Computed values

gas-phase dissociation PhCOOH → C7H5O (SMILES O=[C]c1ccccc1) + OH, parent molecule: benzoic acid / B2GP-PLYP-D3(BJ)//ωB97X-D3(BJ) (remark: not checked against measurements) / bond dissociation energy at 0 K: 4.58 eV
the gas-phase dissociation [AlMe2Cl]2 → AlMe2Cl + AlMe2Cl / CCSD(T)//ωB97X-D3(BJ) (remark: not checked against measurements) / bond dissociation energy at 0 K: 1.31 eV
removal of CO from gaseous SnH<sub>2</sub>(CO) to leave SnH<sub>2</sub> / CCSD(T)//ωB97X-D3(BJ) (remark: not checked against measurements) / bond dissociation energy at 0 K: 0.38 eV
the gas-phase dissociation HfCpH2 → HfCpH + H / ωB97M-V//ωB97X-D3(BJ) (remark: not checked against measurements; a ground state's spin is unsure; spin-contaminated; a structure keeps a stray imaginary mode) / bond dissociation energy at 0 K: 3.11 eV
the gas-phase dissociation InCl2(OH) → InCl(OH) + Cl / B2GP-PLYP-D3(BJ)//ωB97X-D3(BJ) (remark: not checked against measurements) / bond dissociation energy at 0 K: 3.64 eV
gas-phase dissociation RuCpMe(CO)2 → RuCp(CO)2 + CH3 / r²SCAN-D4//ωB97X-D3(BJ) (remark: not checked against measurements) / bond dissociation energy at 0 K: 2.17 eV
reaction MoHF<sub>2</sub>(g) → MoF<sub>2</sub>(g) + H(g) / PBE0-D3(BJ)//ωB97X-D3(BJ) (remark: not checked against measurements) / bond dissociation energy at 0 K: 2.59 eV
gas-phase dissociation SbHMe → SbH + CH3 / r²SCAN-D4//ωB97X-D3(BJ) (remark: not checked against measurements) / bond dissociation energy at 0 K: 2.05 eV
reaction WFCl<sub>5</sub>(g) → WCl<sub>5</sub>(g) + F(g) / ωB97M-V//ωB97X-D3(BJ) (remark: not checked against measurements) / bond dissociation energy at 0 K: 3.58 eV
the gas-phase dissociation Ge(allyl)Me3 → Ge(allyl)Me2 + CH3 / r²SCAN-D4//ωB97X-D3(BJ) (remark: not checked against measurements) / bond dissociation energy at 0 K: 3.12 eV
the gas-phase dissociation Ir(thd)(CO) → Ir(CO) + thd, thd: 2,2,6,6-tetramethyl-3,5-heptanedionato / ωB97M-V//ωB97X-D3(BJ) (remark: not checked against measurements) / bond dissociation energy at 0 K: 3.63 eV
reaction BH<sub>3</sub>(g) → BH<sub>2</sub>(g) + H(g) / ωB97M-V//ωB97X-D3(BJ) (remark: not checked against measurements) / bond dissociation energy at 0 K: 4.52 eV